Calculated properties

We ran GW (G₀W₀@HSE06) on Ge$_{2}$ZrSnO$_{6}$ (space group P4/mmm, no. 123) and found that its computed minimum direct band gap is 2.487 eV and its median photon energy of the optical transitions is 5.451 eV.